{"compound": "orthorhombic MgAu5Zn6", "space_group": "Immm", "method": "r2SCAN", "plasma frequency [eV]": 6.97, "rms Fermi velocity [×10⁵ m/s]": 11.4, "resistivity times mean free path [×10⁻¹⁶ Ω m²]": 12.2, "lowest plasma frequency [eV]": 6.86, "highest plasma frequency [eV]": 7.11, "resistivity times mean free path along best axis [×10⁻¹⁶ Ω m²]": 11.8}
{"compound": "cubic MgIrPtIn", "space_group": "F-43m", "method": "r2SCAN", "electrons per atom (filled shells, In 5p)": 2.5, "band centre from the Fermi level (filled shells, In 5p) [eV]": -4.38}
{"compound": "tetragonal Y4ScAg", "space_group": "P4/mmm", "method": "r2SCAN", "unscreened plasma energy of free electrons [eV]": 2.88, "least unscreened plasma energy over polarisations [eV]": 1.43, "lowest plasmon [eV]": 12.05, "plasmonic quality −ε1/ε2 at 633 nm": 0.02, "sunlight absorbed by an opaque piece [%]": 47, "daylight through a 10 nm film [%]": 32}
{"compound": "orthorhombic Ba4PtAg3", "space_group": "Pmm2", "method": "r2SCAN", "states at the Fermi level [per eV per atom]": 0.70}
{"compound": "monoclinic SrLaAuS3", "space_group": "P21/m", "method": "r²SCAN+rVV10", "mean Bader charge (Sr) [e]": 1.54, "mean Bader charge (La) [e]": 1.89, "mean Bader charge (Au) [e]": -0.02, "mean Bader charge (S) [e]": -1.14}
{"compound": "rhombohedral Ba2Pd6SiP", "space_group": "R-3m", "method": "r2SCAN", "energy of formation [eV/atom]": -0.79}
{"compound": "tetragonal Ti2NiAu", "space_group": "P4mm", "method": "r2SCAN", "volume [Å³/atom]": 15.1}
{"compound": "monoclinic TaNbO4", "space_group": "C2/m", "method": "r2SCAN", "hole mass (along b) [m_e]": 1.2, "hole mass (at 21° from the normal to the ab plane) [m_e]": 2.6, "hole mass (along [10−1]) [m_e]": 7.7}
{"compound": "ScCo4Zn", "space_group": "F-43m", "method": "r2SCAN", "mean Bader charge (Sc) [e]": 1.53, "mean Bader charge (Co) [e]": -0.40, "mean Bader charge (Zn) [e]": 0.07}
{"compound": "monoclinic tin(II) fluoride (SnF2)", "space_group": "C2/m", "method": "r2SCAN", "r2SCAN gap without the coupling [eV]": 3.55}
{"compound": "orthorhombic MgIrIn2", "space_group": "Cmcm", "method": "r2SCAN", "interband ε2 (0.5 eV)": 60, "interband ε2 (0.75 eV)": 43, "interband ε2 (1 eV)": 31, "interband ε2 (1.25 eV)": 23, "interband ε2 (1.5 eV)": 20, "interband ε2 (2 eV)": 14}
{"compound": "Mg15ZnO16", "space_group": "P4/mmm", "method": "r²SCAN + spin-orbit coupling", "valence spin splitting [meV]": 0.00, "valence spin splitting coefficient α [eV Å]": 0.00, "conduction spin splitting [meV]": 0.00, "conduction spin splitting coefficient α [eV Å]": 0.00}
{"compound": "monoclinic Ag2SiS3", "space_group": "Cc", "method": "r2SCAN", "electron density of states mass [m_e]": 0.24, "effective density of conduction states at 300 K [per cm³]": 2.9e+18, "distance to the next conduction band [eV]": 1.07, "hole mass [m_e]": 2.3, "hole density of states mass [m_e]": 5.5, "effective density of valence states at 300 K [per cm³]": 3.2e+20}
{"compound": "hexagonal Mg5In", "space_group": "P-62m", "method": "r2SCAN", "nearest neighbours (Mg–In) [Å]": 3.15, "nearest neighbours (Mg–Mg) [Å]": 3.16}
{"compound": "monoclinic Pd2GeO6", "space_group": "C2/m", "method": "r²SCAN+rVV10", "electron mass within layers [m_e]": 0.92, "electron density of states mass [m_e]": 1.1, "effective density of conduction states at 300 K [per cm³]": 2.9e+19, "distance to the next conduction band [eV]": 1.15, "hole mass [m_e]": 2.9, "hole mass within layers [m_e]": 2.4}
{"compound": "monoclinic NaSm(SeO3)(SeO4)", "space_group": "P21/c", "method": "r2SCAN", "electrons per atom (filled shells, Sm 5d)": 1.1, "band centre from the valence band top (filled shells, Sm 5d) [eV]": -3.42, "electrons per atom (filled shells, Se 4p)": 1.8, "band centre from the valence band top (filled shells, Se 4p) [eV]": -5.21, "electrons per atom (filled shells, O 2p)": 4.9, "band centre from the valence band top (filled shells, O 2p) [eV]": -2.63}